Simulation summary

Within DFT (PBEsol), RuPtNi2Ge4 [Pm] is found to have a lattice constant a of 5.369 Å, a lattice constant b of 3.547 Å, a lattice constant c of 6.071 Å, a density of 10.11 g/cm³, a mean distance to the nearest neighbour of 2.406 Å and a β of the conventional cell of 90.34 °. PtKRbI₆ [F4̄3m] (ε_[111] = -0.75%, uniaxial) was studied in DFT (PBEsol), where its lattice constant a equals 11.09 Å, its density equals 5.266 g/cm³, its mean distance to the nearest neighbour equals 2.943 Å, its shortest distance from K to its first shell of neighbours equals 3.904 Å, its longest distance from K to its first shell of neighbours equals 3.934 Å and its mean transverse strain equals 0.202 %.